| Crystal | Symmetry | Case | Functional | Result |
|---|---|---|---|---|
| CaNi7O14 | No. 147 | - | r²SCAN+U+rVV10 | ρ_calc 4.40 g/cm^3; decomposition energy (negative if stable) 134 meV atom⁻¹ |
| Pd4TlAs2 | No. 166 | - | DFT (r2SCAN) | ρ_calc 9.55 g/cm^3; decomposition energy (negative if stable) 100 meV atom⁻¹; cohesive energy 3.71 eV atom⁻¹; density of states at the Fermi energy 0.50 per eV per atom |
| La3MgO | No. 221 | - | r²SCAN+rVV10 | ρ_calc 5.70 g/cm^3; decomposition energy (negative if stable) -35 meV atom⁻¹; cohesive energy 4.79 eV atom⁻¹; density of states at the Fermi energy 0.70 per eV per atom |
| CuZr8N8S5 | P3m1 | - | DFT (r2SCAN) | ρ_calc 5.42 g/cm^3; decomposition energy (negative if stable) 19 meV atom⁻¹; cohesive energy 6.47 eV atom⁻¹; density of states at the Fermi energy 0.12 per eV per atom |
| K2BeSiS4 | No. 13 | - | DFT (r2SCAN) | ρ_calc 2.07 g/cm^3; decomposition energy (negative if stable) 11 meV atom⁻¹; cohesive energy 4.02 eV atom⁻¹ |
| VZn2Ga | No. 123 | - | DFT (r2SCAN) | ρ_calc 7.50 g/cm^3; cohesive energy 2.78 eV atom⁻¹; density of states at the Fermi energy 0.238 per eV per atom |
| Mg3InN | Pm-3m | - | DFT (r2SCAN) | ρ_calc 4.04 g/cm^3; decomposition energy (negative if stable) 99 meV atom⁻¹; cohesive energy 2.89 eV atom⁻¹; density of states at the Fermi energy 0.26 per eV per atom |
| BaSrCuH4F | No. 40 | - | r²SCAN+rVV10 | ρ_calc 4.35 g/cm^3; decomposition energy (negative if stable) 10 meV atom⁻¹; cohesive energy 3.51 eV atom⁻¹ |
| Ti2OsO6 | No. 60 | - | DFT (r2SCAN) | ρ_calc 6.75 g/cm^3; decomposition energy (negative if stable) 65 meV atom⁻¹; cohesive energy 6.34 eV atom⁻¹ |
| Cu(HCO3)(NO3) | No. 31 | - | r²SCAN+U+rVV10 | ρ_calc 2.74 g/cm^3 |
| Be2In3Al2Si2N9 | No. 1 | spin-unpolarized | DFT (r2SCAN) | ρ_calc 5.12 g/cm^3; cohesive energy 5.09 eV atom⁻¹ |
| Ni2IrPt2 | P63/mmc | - | DFT (r2SCAN) | ρ_calc 17.16 g/cm^3; decomposition energy (negative if stable) 53 meV atom⁻¹; cohesive energy 5.61 eV atom⁻¹; density of states at the Fermi energy 0.66 per eV per atom |
| CaCdO2 | No. 227 | - | r²SCAN+rVV10 | ρ_calc 5.80 g/cm^3; decomposition energy (negative if stable) 3 meV atom⁻¹; cohesive energy 4.62 eV atom⁻¹ |
| Y3Ga5GeO14 | No. 150 | spin-unpolarized | DFT (r2SCAN) | ρ_calc 5.51 g/cm^3; cohesive energy 5.65 eV atom⁻¹ |
| PtTh2N2 | No. 164 | - | r²SCAN+rVV10 | ρ_calc 11.73 g/cm^3; decomposition energy (negative if stable) 60 meV atom⁻¹; cohesive energy 7.34 eV atom⁻¹ |
| Lu3GeSi4 | Imma | - | DFT (r2SCAN) | ρ_calc 7.87 g/cm^3; cohesive energy 5.08 eV atom⁻¹; density of states at the Fermi energy 0.271 per eV per atom |
| MgRh2Si | No. 225 | - | r²SCAN+rVV10 | ρ_calc 8.20 g/cm^3; decomposition energy (negative if stable) -14 meV atom⁻¹; cohesive energy 5.37 eV atom⁻¹; density of states at the Fermi energy 0.23 per eV per atom |
| AgHg3InTeS4 | No. 1 | - | r²SCAN+rVV10 | ρ_calc 6.75 g/cm^3; decomposition energy (negative if stable) 48 meV atom⁻¹; cohesive energy 2.59 eV atom⁻¹ |
| Sc2Ni3ZnSb3 | No. 44 | - | r²SCAN+rVV10 | ρ_calc 7.09 g/cm^3; decomposition energy (negative if stable) 48 meV atom⁻¹; cohesive energy 4.39 eV atom⁻¹; density of states at the Fermi energy 0.31 per eV per atom |
| MnFe6Co4Al | No. 51 | - | DFT (r2SCAN) | ρ_calc 7.66 g/cm^3; decomposition energy (negative if stable) 14 meV atom⁻¹; cohesive energy 4.69 eV atom⁻¹; density of states at the Fermi energy 0.29 per eV per atom |
| AlSiP | R3m | - | DFT (r2SCAN) | ρ_calc 2.33 g/cm^3; decomposition energy (negative if stable) 61 meV atom⁻¹; cohesive energy 4.33 eV atom⁻¹ |
| La12AgIr5O36 | P-1 | - | DFT (r2SCAN) | ρ_calc 6.96 g/cm^3; decomposition energy (negative if stable) 38 meV atom⁻¹; cohesive energy 5.86 eV atom⁻¹; density of states at the Fermi energy 0.18 per eV per atom |
| TlAgZnGeS4 | No. 82 | - | r²SCAN+rVV10 | ρ_calc 5.39 g/cm^3; decomposition energy (negative if stable) 47 meV atom⁻¹; cohesive energy 3.45 eV atom⁻¹ |
| Cs16Ag8Bi7IBr48 | I4/m | - | HSEsol | ρ_calc 4.97 g/cm^3; decomposition energy (negative if stable) 10 meV atom⁻¹ |